tetragonal NbMoHf2N4 (space group I-4m2) by PBEsol -> DOS near E_F (about ±0.2 eV) 0.526 states/eV per atom